Calculated properties

compound  space group  theory  bulk modulus B0 [GPa]
beryllium nitride (Be3N2)  R-3c  r2SCAN  221